Simulation summary

| formula | symmetry | system | theory | remark | result | experimental value |
|---|---|---|---|---|---|---|
| tetragonal Zn2Ba2As2O | #139 | - | GGA-PBEsol | - | mass per unit volume 5.984 g/cc; mean nearest-neighbor separation 2.471 angstrom; unit-cell edge length a 4.405 angstrom; length of lattice vector c 16.34 angstrom; average distance from the Zn site to its 2 nearest neighbors 2.203 angstrom | - |
| trigonal VSnSe2Te2 | #156 | - | r2SCAN+rVV10 | - | mass per unit volume 6.187 g/cc; mean nearest-neighbor separation 2.726 angstrom; unit-cell edge length a 3.583 angstrom; length of lattice vector c 14.07 angstrom; average distance from the Sn site to its 6 nearest neighbors 2.950 angstrom | - |
| orthorhombic Pd2In5Sr | #71 | - | r²SCAN | - | mass per unit volume 7.686 g/cc; mean nearest-neighbor separation 2.772 angstrom; unit-cell edge length a 4.367 angstrom; cell length b 8.020 angstrom; length of lattice vector c 10.79 angstrom; average distance d_avg from In to the 2 nearest atoms 2.746 angstrom | - |
| cubic SnTa3 | #223 | - | r²SCAN | - | mass per unit volume 14.80 g/cc; mean nearest-neighbor separation 2.726 angstrom; unit-cell edge length a 5.295 angstrom; average distance d_avg from Ta to the 14 nearest atoms 3.077 angstrom | a = 5.28 Å (A15, high state of order) |
| tetragonal Co8Lu3Yb | #115 | - | GGA-PBEsol | doubtful | mass per unit volume 11.49 g/cc; mean nearest-neighbor separation 2.593 angstrom; average distance d_avg from Yb to the 16 nearest atoms 2.924 angstrom | - |
| rhombohedral TaScCa2O6 | #148 | - | r²SCAN | - | mass per unit volume 5.399 g/cc; mean nearest-neighbor separation 2.061 angstrom; unit-cell edge length a 5.602 angstrom; length of lattice vector c 13.65 angstrom; average distance from the Sc site to its 6 nearest neighbors 2.090 angstrom | - |
| rhombohedral Sr2BaI6 | #166 | - | r2SCAN+rVV10 | - | mass per unit volume 4.198 g/cc; mean nearest-neighbor separation 3.340 angstrom; unit-cell edge length a 4.866 angstrom; length of lattice vector c 62.15 angstrom; average distance from the Sr site to its 6 nearest neighbors 3.304 angstrom | - |
| Pd6HfSn | Fm-3m | - | r²SCAN | - | mass per unit volume 12.22 g/cc; mean nearest-neighbor separation 2.822 angstrom; unit-cell edge length a 7.981 angstrom; average distance d_avg from Sn to the 12 nearest atoms 2.822 angstrom; average distance d_avg from Hf to the 12 nearest atoms 2.822 angstrom | - |
| cubic IrSrLiH6 | #216 | - | r²SCAN | - | mass per unit volume 4.973 g/cc; mean nearest-neighbor separation 1.873 angstrom; unit-cell edge length a 7.313 angstrom; average distance from the Li site to its 12 nearest neighbors 2.590 angstrom | - |
| cubic Lu3MgO | #221 | - | GGA-PBEsol | - | mass per unit volume 9.339 g/cc; mean nearest-neighbor separation 2.517 angstrom; unit-cell edge length a 4.649 angstrom; average distance from the Lu site to its 2 nearest neighbors 2.325 angstrom | - |
| Ba2NCl | R-3m | - | GGA-PBEsol | - | mass per unit volume 5.035 g/cc; mean nearest-neighbor separation 2.888 angstrom; unit-cell edge length a 4.046 angstrom; length of lattice vector c 22.62 angstrom; average distance from the N site to its 6 nearest neighbors 2.757 angstrom | - |
| tetragonal HgAg2SiTe4 | #121 | - | HSE06 | - | mass per unit volume 6.257 g/cc; mean nearest-neighbor separation 2.640 angstrom; unit-cell edge length a 6.300 angstrom; length of lattice vector c 12.77 angstrom; average distance d_avg from Ag to the 4 nearest atoms 2.785 angstrom | - |
| orthorhombic Pd3NbTa | #63 | - | r²SCAN | - | mass per unit volume 12.40 g/cc; mean nearest-neighbor separation 2.784 angstrom; unit-cell edge length a 3.990 angstrom; cell length b 19.94 angstrom; length of lattice vector c 3.993 angstrom; average distance from the Pd site to its 12 nearest neighbors 2.825 angstrom | - |
| orthorhombic WOCl3 | #63 | - | r2SCAN+rVV10 | - | mass per unit volume 4.602 g/cc; mean nearest-neighbor separation 2.153 angstrom; cell length b 6.072 angstrom; length of lattice vector c 6.046 angstrom; average nearest-neighbor distance for chlorine atoms 2.349 angstrom | - |
| monoclinic ZrHf2Te3S2Se | #8 | - | r2SCAN+D3(BJ) | - | mass per unit volume 6.438 g/cc; mean nearest-neighbor separation 2.663 angstrom; unit-cell edge length a 14.46 angstrom; cell length b 3.824 angstrom; length of lattice vector c 9.667 angstrom; interaxial angle β in the conventional cell 110.0 deg | - |
| triclinic SnGaCa2Ba2 | #2 | - | r²SCAN | - | mass per unit volume 3.964 g/cc; mean nearest-neighbor separation 3.280 angstrom; unit-cell edge length a 7.797 angstrom; cell length b 7.964 angstrom; length of lattice vector c 8.823 angstrom; average distance d_avg from Ga to the 11 nearest atoms 3.471 angstrom | - |
| monoclinic Ge3HfO8 | #12 | - | r²SCAN | - | mass per unit volume 7.190 g/cc; mean nearest-neighbor separation 1.908 angstrom; unit-cell edge length a 8.971 angstrom; cell length b 5.971 angstrom; length of lattice vector c 4.523 angstrom; interaxial angle β in the conventional cell 91.06 deg | - |
| triclinic GaPS2Se2 | #1 | - | r²SCAN | - | mass per unit volume 3.606 g/cc; mean nearest-neighbor separation 2.147 angstrom; unit-cell edge length a 5.733 angstrom; cell length b 5.739 angstrom; length of lattice vector c 5.967 angstrom; average distance from the Ga site to its 4 nearest neighbors 2.365 angstrom | - |
| tetragonal Ga4C2SSe | #82 | - | r²SCAN | - | mass per unit volume 5.234 g/cc | - |
| orthorhombic MgSi2O5 | #63 | - | r²SCAN | - | mass per unit volume 3.513 g/cc; mean nearest-neighbor separation 1.731 angstrom; length of lattice vector c 9.616 angstrom; average distance from the Si site to its 6 nearest neighbors 1.877 angstrom | - |
| rhombohedral GaCu3Zr2 | #166 | - | r²SCAN | - | mass per unit volume 7.872 g/cc; mean nearest-neighbor separation 2.689 angstrom; unit-cell edge length a 5.101 angstrom; length of lattice vector c 12.43 angstrom; average distance from the Zr site to its 16 nearest neighbors 3.019 angstrom | - |
| LaScO3 | P63/mmc | - | r²SCAN | - | mass per unit volume 5.105 g/cc; mean nearest-neighbor separation 2.131 angstrom; unit-cell edge length a 3.759 angstrom; length of lattice vector c 12.33 angstrom; average distance from the Sc site to its 5 nearest neighbors 2.111 angstrom | LaScO3 (perovskite, Pnma): density = 5.786 g/cm³ (from unit-cell volume) |
| cubic ZrN | - | (110) biaxial strain, ε = -1.6% | r²SCAN | - | mass per unit volume 7.393 g/cc; mean nearest-neighbor separation 2.256 angstrom; smallest first-neighbour distance of nitrogen 2.256 angstrom; longest N bond length in the first coordination shell 2.289 angstrom; perpendicular strain ε_⊥ along the (110) normal 1.217 % | unstrained ZrN (cubic, Fm-3m): density = 7.09 g/cm³ (298 K) |
| orthorhombic In3Ga2AsBi4 | #44 | - | r²SCAN | - | mass per unit volume 6.851 g/cc; mean nearest-neighbor separation 2.769 angstrom; unit-cell edge length a 4.567 angstrom; cell length b 4.571 angstrom; length of lattice vector c 32.39 angstrom; average distance from the Bi site to its 4 nearest neighbors 2.826 angstrom | - |
| triclinic NaSe | #2 | - | GGA-PBEsol | - | mass per unit volume 3.119 g/cc; mean nearest-neighbor separation 2.686 angstrom; unit-cell edge length a 4.870 angstrom; cell length b 4.974 angstrom; length of lattice vector c 5.428 angstrom; average distance from the Na site to its 5 nearest neighbors 2.951 angstrom | NaSe (Li2O2 type, P63/mmc): density = 3.35 g/cm³ |
| cubic Sn3CeO8 | #221 | - | HSE06 | - | mass per unit volume 7.582 g/cc; mean nearest-neighbor separation 2.217 angstrom; unit-cell edge length a 5.152 angstrom; average distance d_avg from Ce to the 8 nearest atoms 2.297 angstrom; average distance d_avg from Sn to the 8 nearest atoms 2.210 angstrom | - |
| La6As2SbBiP2 | C2/m | - | r²SCAN | - | mass per unit volume 6.077 g/cc; mean nearest-neighbor separation 3.054 angstrom; unit-cell edge length a 19.37 angstrom; cell length b 4.466 angstrom; length of lattice vector c 8.934 angstrom; interaxial angle β in the conventional cell 103.3 deg | - |
| tetragonal AlTaHf2 | #123 | - | r²SCAN | - | mass per unit volume 12.18 g/cc; mean nearest-neighbor separation 2.980 angstrom; unit-cell edge length a 4.343 angstrom; length of lattice vector c 4.082 angstrom; average distance from the Ta site to its 12 nearest neighbors 3.011 angstrom | - |
| orthorhombic W2TaNbSi2 | #42 | - | r²SCAN | - | mass per unit volume 12.69 g/cc; mean nearest-neighbor separation 2.560 angstrom; unit-cell edge length a 5.007 angstrom; cell length b 8.601 angstrom; length of lattice vector c 8.478 angstrom; average distance from the Nb site to its 15 nearest neighbors 2.964 angstrom | - |
| rhombohedral GaNiAuBa | #160 | - | r²SCAN | - | mass per unit volume 8.088 g/cc; mean nearest-neighbor separation 2.709 angstrom; unit-cell edge length a 4.411 angstrom; length of lattice vector c 16.91 angstrom; average distance from the Au site to its 6 nearest neighbors 2.594 angstrom | - |
| β-Cr2P2O7 | - | - | r²SCAN | not the ground state | mass per unit volume 3.574 g/cc; mean nearest-neighbor separation 1.612 angstrom; unit-cell edge length a 7.067 angstrom; cell length b 8.421 angstrom; length of lattice vector c 4.585 angstrom; interaxial angle β in the conventional cell 108.8 deg | - |
| orthorhombic Al2CuMo3 | #38 | - | GGA-PBEsol | - | mass per unit volume 7.768 g/cc; mean nearest-neighbor separation 2.632 angstrom; unit-cell edge length a 3.275 angstrom; cell length b 4.126 angstrom; length of lattice vector c 12.82 angstrom; mean distance between the Mo site and its first-shell neighbors 2.779 angstrom | - |